[r2SCAN meta-GGA] AlPb2NbO6 (space group Amm2, #38) (remark: doubtful): electron effective mass = 1.29 electron masses
[r2SCAN meta-GGA] Ga2F3 (space group C2/m), at 4 GPa: electron effective mass = 0.59 electron masses
[DFT (PBEsol)] NaAgC2N2 (space group R-3m): electron effective mass = 0.56 electron masses
[rVV10] C10H16N2O3Se4 (space group C2/c): electron effective mass = 4.72 electron masses
[r2SCAN meta-GGA] HgZn4S2Te3 (space group Cm, #8), -2.25% (001) biaxial strain, out-of-plane dimension fixed: electron effective mass = 0.13 electron masses
[DFT (PBEsol)] LuScCu2O2Se2 (space group P4mm, #99), [110] axis strained uniaxially by -1.5% (remark: doubtful): electron effective mass = 0.22 electron masses
[vdW-DF2] Ag6AsPS6 (space group R3, #146), under 0.5 GPa pressure: electron effective mass = 0.52 electron masses
[HSE06 hybrid DFT] Lu4AlSiNO8 (space group P21/c, #14): electron effective mass = 0.41 electron masses